DFT results

the gas-phase dissociative electron attachment e⁻ + EtCOMe → CH3CO⁻ + C2H5, parent molecule: 2-butanone by ωB97M-V//ωB97X-D3(BJ) (remark: not checked against measurements) => thermodynamic threshold (T = 0 K) 3.13 eV
gas-phase dissociative electron attachment e⁻ + SnH3(NMe2) → SnH2(NMe2) + H⁻ by B2GP-PLYP-D3(BJ)//ωB97X-D3(BJ) (remark: not checked against measurements) => thermodynamic threshold (T = 0 K) 2.38 eV
dissociative electron attachment to gas-phase SbHF yielding H⁻ and SbF by r²SCAN-D4//ωB97X-D3(BJ) (remark: not checked against measurements) => thermodynamic threshold (T = 0 K) 1.85 eV
gas-phase dissociative electron attachment e⁻ + Hmmp → (CH3)2COH + CH2OMe⁻ (rearranged), parent molecule: 1-methoxy-2-methyl-2-propanol by B2GP-PLYP-D3(BJ)//ωB97X-D3(BJ) (remark: not checked against measurements) => thermodynamic threshold (T = 0 K) 1.67 eV